Calculated properties

gaseous TiCl3(O2CH), name: trichloro(formato)titanium / ωB97X-D3(BJ) / zero-point energy 0.779 eV / lowest harmonic wavenumber 50 cm-1 / highest harmonic wavenumber 3125 cm-1
gaseous Mn(MeCp)⁺, sextet, cation of: (methylcyclopentadienyl)manganese / ωB97X-D3(BJ) / zero-point energy 3.056 eV
gaseous LuOF, name: fluorooxolutetium / ωB97X-D3(BJ) / zero-point energy 0.098 eV
gaseous HONO⁺, doublet, cation of: nitrous acid / ωB97X-D3(BJ) / zero-point energy 0.572 eV
gaseous Cu(CNMe)⁻, singlet, in loosely held pieces, anion of: (methyl isocyanide)copper / ωB97X-D3(BJ) / zero-point energy 1.244 eV / lowest harmonic wavenumber 43 cm-1 / highest harmonic wavenumber 3194 cm-1
gaseous GaMe(OiPr)⁻, singlet, anion of: isopropoxo(methyl)gallium / ωB97X-D3(BJ) / zero-point energy 3.570 eV
gaseous TiH2F, name: fluorodihydridotitanium / ωB97X-D3(BJ) / zero-point energy 0.340 eV
gaseous Si(CH2SiMe3)F3, name: trifluoro(trimethylsilylmethyl)silane / ωB97X-D3(BJ) / zero-point energy 4.057 eV
gaseous SiFClI2, name: chlorofluorodiiodosilane / ωB97X-D3(BJ) / zero-point energy 0.194 eV / lowest harmonic wavenumber 82 cm-1 / highest harmonic wavenumber 919 cm-1
gaseous CH2CHO, name: vinoxy radical / ωB97X-D3(BJ) / zero-point energy 1.165 eV / lowest harmonic wavenumber 447 cm-1 / highest harmonic wavenumber 3287 cm-1
gaseous AlMe2⁻, singlet, anion of: dimethylaluminium / ωB97X-D3(BJ) / zero-point energy 1.853 eV
gaseous FeBr(CO)3, name: bromotricarbonyliron / ωB97X-D3(BJ) (remark: a ground state's spin is unsure) / zero-point energy 0.711 eV / lowest harmonic wavenumber 46 cm-1 / highest harmonic wavenumber 2239 cm-1
gaseous TeMeCl, name: chloro(methyl)tellurium / ωB97X-D3(BJ) / zero-point energy 1.034 eV / lowest harmonic wavenumber 136 cm-1 / highest harmonic wavenumber 3208 cm-1
gaseous TaH5⁻, doublet, anion of: tantalum pentahydride / ωB97X-D3(BJ) / zero-point energy 0.739 eV / lowest harmonic wavenumber 125 cm-1 / highest harmonic wavenumber 1785 cm-1
gaseous Al(CH2Ph)Cl2⁻, doublet, anion of: (benzyl)dichloroaluminium / ωB97X-D3(BJ) / zero-point energy 3.292 eV
gaseous ZrCl3(OCH2CF3), name: trichloro(2,2,2-trifluoroethoxo)zirconium / ωB97X-D3(BJ) / zero-point energy 1.406 eV
gaseous In(MeCp)⁻, doublet, anion of: (methylcyclopentadienyl)indium / ωB97X-D3(BJ) (remark: more diffuse functions might bind the anion more; the ion is at best metastable) / zero-point energy 2.971 eV
gaseous PHCl⁺, singlet, cation of: chlorohydridophosphorus / ωB97X-D3(BJ) / zero-point energy 0.252 eV
gaseous SrH2, name: strontium dihydride / ωB97X-D3(BJ) / zero-point energy 0.167 eV
gaseous SF3Br, name: bromotrifluorosulfur / ωB97X-D3(BJ) / zero-point energy 0.265 eV / lowest harmonic wavenumber 169 cm-1 / highest harmonic wavenumber 859 cm-1
gaseous SiMe2(SMe), name: (methanethiolato)dimethylsilicon / ωB97X-D3(BJ) / zero-point energy 3.093 eV
gaseous TeCl3⁺, singlet, cation of: tellurium trichloride / ωB97X-D3(BJ) / zero-point energy 0.110 eV
gaseous Fe(CO)(NO), name: carbonyl(nitrosyl)iron / ωB97X-D3(BJ) / zero-point energy 0.392 eV / lowest harmonic wavenumber 66 cm-1 / highest harmonic wavenumber 2113 cm-1
gaseous NbO2Cl, name: chlorodioxoniobium / ωB97X-D3(BJ) / zero-point energy 0.195 eV